DFT results

| Compound | Space group | Method | Real part of the dielectric constant at a wavelength of 633 nm | Optical dielectric constant (imaginary part, 633 nm) |
|---|---|---|---|---|
| EuSn3 | Pm-3m | r²SCAN | -24 | 26 |